Pb on Mg's site in MgO [Fm-3m] (charge +1, spin 1/2, about Oh symmetry, nucleus: Mg with 6 O at 2.06 to 2.16 Å, 3.06 Å from the atom with the most spin, mean of 12 alike) was studied in PBEsol on HSE06 geometries (remark: the isotropic part lacks core polarization), where its isotropic ²⁵Mg hyperfine coupling a equals 0.54 MHz and its axial ²⁵Mg hyperfine coupling b (A∥ = a + 2b) equals -0.07 MHz.